Calculated properties

At the PBEsol level, β-tin-type indium antimonide shows a DOS near E_F (about ±0.2 eV) of 0.406 states/eV per atom and a ⟨v_F⟩ of 12.09 10⁵ m/s.

According to PBE, AlAgLi2 (space group #216) has a DOS near E_F (about ±0.2 eV) of 0.321 states/eV per atom and a ⟨v_F⟩ of 9.977 10⁵ m/s.